First-principles data

Calculations on Li5SrMgBi2Sb [R3m] with HSE06+D3 yield a magnetic moment of 0.00 μ_B/atom.